Calculated properties

HSE run on C on Si's site near the interface of nitrided SiO2 on the polar faces of 4H-SiC, 3.9 Å into the 4H-SiC from interface 2, the C face, (000-1), of 4H-SiC against nitrided SiO2, at a site bonded to 4 C (remark: one site in one model; one charge is only metastable; this method missed its lab check; includes rebonding) finished: fixed-geometry -1 → 0 level above the valence-band edge of 4H-SiC = 2.19 eV, reorganization energy in the final charge state, q = -1 → 0 = 1.52 eV, configuration coordinate displacement ΔQ for the 0/-1 transition = 2.8 amu^½ Å